Calculated properties

compound	space group	system	theory	result
NiPtK4H4	P4/mmm, tetragonal	uniaxially strained by -3% along [110]	MACE-MPA-0+D3(BJ) (machine-learned potential)	energy difference ΔE with respect to the unstrained lattice 1.948 meV atom⁻¹; uniaxial stress (+ tensile, − compressive) -1.076 GPa
aluminium orthophosphate	I$\bar{4}$	-2.25% biaxial strain parallel to (001), zero out-of-plane strain	LDA	electron effective mass m* 0.55 m_0